rev-vdW-DF2 run on elementary step HCOOH* → HCOO* + H* on C6H6-covered Mo(321) with 1.2 preadsorbed C6H6 per nm², slab area 1.67 × 10⁻¹⁴ cm² per cell (remark: this method missed its lab check on clean surfaces' barriers; the clean surface's cell may differ in width) finished: transition-state destabilization relative to the clean surface, both energies referenced to the gas (positive = less stable) = -0.18 eV
rev-vdW-DF2 run on reaction Ru(acac)3* → Ru(CH3C(O)CHC(CH2)O)(acac)2* + H* on Ru(0001) precovered with 15.7 Zn per nm², 1.59 nm² cell, acac: acetylacetonate (remark: this method missed its lab check on clean surfaces' barriers; it binds differently on the clean surface) finished: transition-state destabilization relative to the clean surface, both energies referenced to the gas (positive = less stable) = 3.96 eV